Computed values

Within DFT-PBEsol, MgRhN (space group P4/mmm) is found to have a density of states within about 0.4 eV of the Fermi energy of 0.531 states/eV per atom and a highest Gamma-point phonon wavenumber of the calculated cell of 797.3 1/cm. Within DFT (LDA), LaCeIr2Ga6 (space group Amm2) is found to have a density of states within about 0.4 eV of the Fermi energy of 1.102 states/eV per atom and an enthalpy of mixing ΔH_mix from the I4mm end members LaIrGa3 and CeIrGa3 of 4.302 meV atom⁻¹. Within LAK, CdSi (space group Pnma, orthorhombic) (with the lattice vectors of MgSi) is found to have a density of states within about 0.4 eV of the Fermi energy of 0.229 states/eV per atom. Within DFT-PBEsol, Ca6Pd2SbAu3 (space group Immm, orthorhombic) is found to have a density of states within about 0.4 eV of the Fermi energy of 0.425 states/eV per atom, a modulus of rigidity (Hill average) of 23.69 GPa, a Hill Young's modulus E_H of 62.25 GPa, a highest Gamma-point phonon wavenumber of the calculated cell of 217.3 1/cm, an enthalpy of mixing ΔH_mix from the Fm-3m end members Ca2PdAu and Ca2SbAu of 20.41 meV atom⁻¹ and a ν_H of 0.314. Within vdW-DF-cx, VSnO4 (space group I41md) is found to have a density of states within about 0.4 eV of the Fermi energy of 0.339 states/eV per atom, a spin polarization ratio near the Fermi energy of 96.14 % and a maximum local spin moment of 0.966 Bohr magnetons. Within hybrid DFT (HSE06), Ca2Ge4AsP3 (space group Pm, monoclinic) is found to have a density of states within about 0.4 eV of the Fermi energy of 0.061 states/eV per atom. Within DFT (r2SCAN), Cu3Zr2TiN6 (space group C2/m, monoclinic) is found to have a density of states within about 0.4 eV of the Fermi energy of 0.609 states/eV per atom. Nb2TiSnS8 (space group P-1, triclinic) (+1.5% axial strain in the [001] direction) was studied in rev-vdW-DF2, where its density of states within about 0.4 eV of the Fermi energy equals 0.429 states/eV per atom. Mn6Mo2W (space group Fmmm, orthorhombic) was studied in DFT-PBEsol, where its density of states within about 0.4 eV of the Fermi energy equals 1.485 states/eV per atom, its spin polarization ratio near the Fermi energy equals 56.37 %, its highest Gamma-point phonon wavenumber of the calculated cell equals 242.4 1/cm and its maximum local spin moment equals 1.337 Bohr magnetons. Zr4AgGa (space group I422, tetragonal) was studied in DFT (LDA), where its density of states within about 0.4 eV of the Fermi energy equals 1.205 states/eV per atom. CdSiAsN (space group I212121, orthorhombic) was studied in DFT (r2SCAN), where its density of states within about 0.4 eV of the Fermi energy equals 0.051 states/eV per atom. Within r²SCAN+SOC, W5Ag (space group Cmmm, orthorhombic) is found to have a density of states within about 0.4 eV of the Fermi energy of 0.719 states/eV per atom. Within r²SCAN-L, Sn3BiSbSe6 (space group P312, trigonal) is found to have a density of states within about 0.4 eV of the Fermi energy of 0.122 states/eV per atom. Within hybrid DFT (HSE06), GeSi5C5Sn (space group P3m1, trigonal) (P = 10 GPa) is found to have a density of states within about 0.4 eV of the Fermi energy of 0.096 states/eV per atom. Within hybrid DFT (HSE06), CrNb2CN2 (space group Immm, orthorhombic) (+1.5% isotropic strain within the (010) plane) is found to have a density of states within about 0.4 eV of the Fermi energy of 0.300 states/eV per atom, a maximum local spin moment of 2.589 Bohr magnetons and a half-trace of the in-plane stress tensor (compression negative) of 9.164 GPa. Within DFT (LDA), Ba2CrNbS4O2 (space group I4/mmm) (remark: not the ground state) is found to have a density of states within about 0.4 eV of the Fermi energy of 0.243 states/eV per atom, a spin polarization ratio near the Fermi energy of 69.78 % and a maximum local spin moment of 2.683 Bohr magnetons. Within vdW-DF3-opt1, W2O3 (space group R-3c) is found to have a density of states within about 0.4 eV of the Fermi energy of 0.118 states/eV per atom. Y3ScAg6 (space group Amm2, orthorhombic) was studied in DFT-PBEsol, where its density of states within about 0.4 eV of the Fermi energy equals 0.668 states/eV per atom, its modulus of rigidity (Hill average) equals 27.56 GPa, its Hill Young's modulus E_H equals 74.59 GPa, its highest Gamma-point phonon wavenumber of the calculated cell equals 191.8 1/cm, its enthalpy of mixing ΔH_mix from the I4/mmm end members Sc2Ag3 and Y2Ag3 equals 10.20 meV atom⁻¹ and its ν_H equals 0.353. Within DFT-PBEsol, Zr2TaN3 (space group C2/m) is found to have a density of states within about 0.4 eV of the Fermi energy of 0.362 states/eV per atom and a highest Gamma-point phonon wavenumber of the calculated cell of 570.5 1/cm. MnAl2 (space group P6/mmm, hexagonal) was studied in HISS (remark: not the ground state), where its density of states within about 0.4 eV of the Fermi energy equals 0.352 states/eV per atom, its spin polarization ratio near the Fermi energy equals 4.26 %, its highest Gamma-point phonon wavenumber of the calculated cell equals 332.4 1/cm and its maximum local spin moment equals 4.298 Bohr magnetons. Within r²SCAN+rVV10, Sn4SeTe7 (space group Cm, monoclinic) is found to have a density of states within about 0.4 eV of the Fermi energy of 0.342 states/eV per atom. Within DFT (r2SCAN), Cr2AlB2 (space group Cmmm) is found to have a density of states within about 0.4 eV of the Fermi energy of 0.567 states/eV per atom. Within DFT (LDA), NbMoPt6 (space group P-6m2, hexagonal) is found to have a density of states within about 0.4 eV of the Fermi energy of 0.682 states/eV per atom. Sr6Ag3AlSn2 (space group C2, monoclinic) was studied in hybrid DFT (HSE06), where its density of states within about 0.4 eV of the Fermi energy equals 0.519 states/eV per atom. Pt3Al (space group I4/mcm) was studied in r²SCAN+SOC, where its density of states within about 0.4 eV of the Fermi energy equals 0.497 states/eV per atom. Within DFT-PBEsol, BeCu2GeSe4 (space group I-42m, tetragonal) is found to have a density of states within about 0.4 eV of the Fermi energy of 0.188 states/eV per atom, a modulus of rigidity (Hill average) of 32.35 GPa, a Hill Young's modulus E_H of 84.52 GPa, a second-order elastic constant C11 of 98.53 GPa, a second-order elastic constant C12 of 57.00 GPa and a second-order elastic constant C13 of 59.84 GPa. Within HSE12, BaCuO2 (space group Cmmm, orthorhombic) is found to have a density of states within about 0.4 eV of the Fermi energy of 0.137 states/eV per atom. Sc5FeSe6 (space group P-31m, trigonal) was studied in DFT (r2SCAN) (remark: not the ground state), where its density of states within about 0.4 eV of the Fermi energy equals 0.596 states/eV per atom, its spin polarization ratio near the Fermi energy equals -23.64 %, its modulus of rigidity (Hill average) equals 40.71 GPa, its Hill Young's modulus E_H equals 102.6 GPa, its second-order elastic constant C11 equals 105.8 GPa and its second-order elastic constant C12 equals 24.27 GPa. ZrSn3Se8 (space group R-3m) was studied in DFT (LDA), where its density of states within about 0.4 eV of the Fermi energy equals 0.391 states/eV per atom. Be2Ru (space group P63/mmc, hexagonal) was studied in PBEsol+SOC, where its density of states within about 0.4 eV of the Fermi energy equals 0.626 states/eV per atom. CaYbCo4Ge4 (space group Cmmm, orthorhombic) was studied in DFT (r2SCAN) (remark: doubtful), where its density of states within about 0.4 eV of the Fermi energy equals 1.417 states/eV per atom. Within r²SCAN+SOC, W3VSi2C6 (space group P3m1, trigonal) (P = 10 GPa) is found to have a density of states within about 0.4 eV of the Fermi energy of 0.440 states/eV per atom.